First-principles data

According to r2SCAN+rVV10, RbGa2Bi2 (I4/mmm, no. 139) has a Ga quadrupolar coupling constant CQ (absolute value) of 8.49 MHz, a highest ν_NQR(Ga) of 4.24 MHz, a Vzz(Bi) of -12.1 ×10²¹ V/m², an EFG asymmetry (Bi) of 0.00, a Bi quadrupolar coupling constant CQ (absolute value) of 124 MHz and a highest ν_NQR(Bi) of 20.6 MHz.
According to DFT-r2SCAN, Zr5O2N (C2/c, no. 15) has a N quadrupolar coupling constant CQ (absolute value) of 0.318 MHz and a highest ν_NQR(N) of 0.288 MHz.
According to r2SCAN+rVV10, KLiSnBr6 (P-31c, no. 163) has a Br quadrupolar coupling constant CQ (absolute value) of 282 MHz and a highest ν_NQR(Br) of 142 MHz.
According to r2SCAN+U, CoTiV4O12 (C2, no. 5) has a Ti quadrupolar coupling constant CQ (absolute value) of 12.6 MHz and a highest ν_NQR(Ti) of 2.62 MHz.
At the DFT-r2SCAN level, NbMnNi4 (C2/m, no. 12) shows a Mn quadrupolar coupling constant CQ (absolute value) of 6.80 MHz and a highest ν_NQR(Mn) of 2.03 MHz.
At the r2SCAN+rVV10 level, C11H11ClFeSi (Cc, no. 9) shows a Cl quadrupolar coupling constant CQ (absolute value) of 34.4 MHz and a highest ν_NQR(Cl) of 17.2 MHz.
According to DFT-r2SCAN, Rb2ZnPd3F12 (C2/m) has a Zn quadrupolar coupling constant CQ (absolute value) of 9.91 MHz and a highest ν_NQR(Zn) of 2.95 MHz.
According to DFT-r2SCAN, Nb3VRu (C2/m, no. 12) has a Ru quadrupolar coupling constant CQ (absolute value) of 42.3 MHz and a highest ν_NQR(Ru) of 11.8 MHz.
At the DFT-r2SCAN level, La2Rh4GaGe3 (P-4m2, no. 115) shows a Ga quadrupolar coupling constant CQ (absolute value) of 11.2 MHz and a highest ν_NQR(Ga) of 5.58 MHz.
At the DFT-r2SCAN level, VFeCoNi (Pmmm) shows a Ni quadrupolar coupling constant CQ (absolute value) of 7.37 MHz and a highest ν_NQR(Ni) of 3.70 MHz.
At the r2SCAN+U level, AlTaVO6 (P42nm, no. 102) shows a Ta quadrupolar coupling constant CQ (absolute value) of 1188 MHz, a highest ν_NQR(Ta) of 254 MHz, a Vzz(V) of 7.93 ×10²¹ V/m², an EFG asymmetry (V) of 0.02, a V quadrupolar coupling constant CQ (absolute value) of 9.98 MHz and a highest ν_NQR(V) of 2.14 MHz.
At the DFT-r2SCAN level, La6Ni2Ru (P21/c) shows a Ru quadrupolar coupling constant CQ (absolute value) of 28.2 MHz and a highest ν_NQR(Ru) of 7.49 MHz.